Q: What does r²SCAN give for KAlP [C2/m]?
A: The electrons per atom (filled shells, K 3p) is 6.0, the band centre from the valence band top (filled shells, K 3p) is -15.36 eV, the electrons per atom (filled shells, Al 3p) is 1.9, the electrons per atom (filled shells, P 3p) is 4.2 and the band centre from the valence band top (filled shells, P 3p) is -2.96 eV.

Q: What does r²SCAN give for Co2Ge3Mo [Pmc2_1]?
A: The electrons per atom (filled shells, Mo 4d) is 5.5, the band centre from the Fermi level (filled shells, Mo 4d) is -2.23 eV, the electrons per atom (filled shells, Co 3d) is 7.9, the band centre from the Fermi level (filled shells, Co 3d) is -1.92 eV, the electrons per atom (filled shells, Ge 4s) is 1.4 and the band centre from the Fermi level (filled shells, Ge 4s) is -8.79 eV.

Task: estimate the r2SCAN+rVV10 result for S3SnTi [Pnma].
Answer: electrons per atom (filled shells, Ti 3d) 2.6, band centre from the valence band top (filled shells, Ti 3d) -3.27 eV, electrons per atom (filled shells, Sn 5s) 1.8, band centre from the valence band top (filled shells, Sn 5s) -5.46 eV, electrons per atom (filled shells, Sn 5p) 1.7 and electrons per atom (filled shells, S 3p) 4.6

Task: estimate the r2SCAN+U+rVV10 result for Cl8Cs3Cu2Mn [P2_1/m].
Answer: electrons per atom (filled shells, Cs 5p) 6.0, band centre from the Fermi level (filled shells, Cs 5p) -7.54 eV, electrons per atom (filled shells, Cu 3d) 9.6, band centre from the Fermi level (filled shells, Cu 3d) -1.54 eV, electrons per atom (filled shells, Mn 3d) 5.2 and band centre from the Fermi level (filled shells, Mn 3d) -3.98 eV

Task: estimate the r2SCAN+rVV10 result for HgNpO2(TeO3)2 [C2/m].
Answer: electrons per atom (filled shells, Hg 5d) 9.8, band centre from the valence band top (filled shells, Hg 5d) -5.73 eV, electrons per atom (filled shells, Np 6d) 1.7, band centre from the valence band top (filled shells, Np 6d) -4.21 eV, electrons per atom (filled shells, Np 5f) 3.7 and band centre from the valence band top (filled shells, Np 5f) -1.79 eV

Q: What does r²SCAN give for double perovskite IrLa2LiO6?
A: The electrons per atom (filled shells, La 5d) is 1.1, the band centre from the valence band top (filled shells, La 5d) is -3.83 eV, the electrons per atom (filled shells, La 4f) is 0.2, the band centre from the valence band top (filled shells, La 4f) is -2.80 eV, the electrons per atom (filled shells, Ir 5d) is 6.3 and the band centre from the valence band top (filled shells, Ir 5d) is -4.52 eV.

Task: estimate the r2SCAN+U result for Mn2InGaO6 [R3].
Answer: electrons per atom (filled shells, Ga 4s) 0.5, band centre from the valence band top (filled shells, Ga 4s) -6.96 eV, electrons per atom (filled shells, Ga 4p) 0.7, band centre from the valence band top (filled shells, Ga 4p) -5.07 eV, electrons per atom (filled shells, O 2p) 5.0 and band centre from the valence band top (filled shells, O 2p) -3.92 eV

Task: estimate the r2SCAN+rVV10 result for S4Se2W3 [P3m1].
Answer: electrons per atom (filled shells, W 5d) 4.9, band centre from the valence band top (filled shells, W 5d) -3.65 eV, electrons per atom (filled shells, Se 4p) 4.2, band centre from the valence band top (filled shells, Se 4p) -3.52 eV, electrons per atom (filled shells, S 3p) 4.3 and band centre from the valence band top (filled shells, S 3p) -4.26 eV

Q: What does r2SCAN+rVV10 give for Sb(SO4)(OH)·H2O [P2_1/c]?
A: The electrons per atom (filled shells, S 3p) is 1.2, the band centre from the valence band top (filled shells, S 3p) is -6.28 eV, the electrons per atom (filled shells, O 2p) is 4.9 and the band centre from the valence band top (filled shells, O 2p) is -3.47 eV.

Q: What does r²SCAN give for Ag2Ga7La3 [R-3m]?
A: The electrons per atom (filled shells, Ga 4s) is 1.1, the band centre from the Fermi level (filled shells, Ga 4s) is -6.32 eV, the electrons per atom (filled shells, Ga 4p) is 2.1 and the band centre from the Fermi level (filled shells, Ga 4p) is -3.07 eV.

Q: What does r²SCAN give for Ag2As2O7 [C2/c]?
A: The electrons per atom (filled shells, O 2p) is 5.0 and the band centre from the valence band top (filled shells, O 2p) is -3.37 eV.

Q: What does r2SCAN+U give for AgCl8Li2Np [P-1]?
A: The electrons per atom (filled shells, Ag 4d) is 9.5, the band centre from the valence band top (filled shells, Ag 4d) is -3.15 eV, the electrons per atom (filled shells, Np 6d) is 2.1, the electrons per atom (filled shells, Np 5f) is 3.8, the band centre from the valence band top (filled shells, Np 5f) is -1.26 eV and the electrons per atom (filled shells, Cl 3p) is 5.4.

Task: estimate the r²SCAN result for Y3Pd2AgIn3 [P-62m].
Answer: electrons per atom (filled shells, Y 4d) 2.0, band centre from the Fermi level (filled shells, Y 4d) -2.17 eV, electrons per atom (filled shells, Pd 4d) 9.3, band centre from the Fermi level (filled shells, Pd 4d) -3.28 eV, electrons per atom (filled shells, Ag 4d) 9.7 and band centre from the Fermi level (filled shells, Ag 4d) -5.49 eV

Task: estimate the r²SCAN result for PS3Sc8Se3 [R-3m].
Answer: electrons per atom (filled shells, S 3p) 4.7 and band centre from the Fermi level (filled shells, S 3p) -5.71 eV

Task: estimate the r²SCAN result for Nb2AuGa3 [P63/mmc].
Answer: electrons per atom (filled shells, Nb 4d) 4.3, band centre from the Fermi level (filled shells, Nb 4d) -2.10 eV, electrons per atom (filled shells, Au 5d) 9.4, band centre from the Fermi level (filled shells, Au 5d) -6.19 eV, electrons per atom (filled shells, Ga 4s) 0.9 and band centre from the Fermi level (filled shells, Ga 4s) -8.08 eV

Task: estimate the r²SCAN result for Al3TiV2 [Cmmm].
Answer: electrons per atom (filled shells, Ti 3d) 3.0, band centre from the Fermi level (filled shells, Ti 3d) -1.67 eV, electrons per atom (filled shells, V 3d) 3.9, band centre from the Fermi level (filled shells, V 3d) -1.78 eV, electrons per atom (filled shells, Al 3p) 2.4 and band centre from the Fermi level (filled shells, Al 3p) -3.43 eV